First-principles data

## N on O's site in amorphous InGaZnO4 of low density (5.53 g/cm³), charge 0, with N bonded to Zn at 1.92 Å, Zn at 1.96 Å, In at 2.15 Å
DFT-r2SCAN results
remark: a learned potential made the glass
Bader charge of that N: -1.13 e